Calculated properties

Compound, System, Functional, Remark, "E_bind (> 0 if bound) relative to interstitial H 5.0 Å into amorphous InGaZnO4, E_F at mid-gap (a-InGaZnO4) [eV]"
(N_O + H) near the a-SiO2/a-InGaZnO4 interface (model 2), "in the amorphous InGaZnO4, 1.5 Å away from interface 1", HSE06, one site in one model; the passivant doesn't stay bonded at the defect; a nearby site is lower; a lower state of another sort isn't counted; includes a wider rearrangement of the stack; an unsure charge correction; its depth differs with its charge; not checked against measurements, 0.73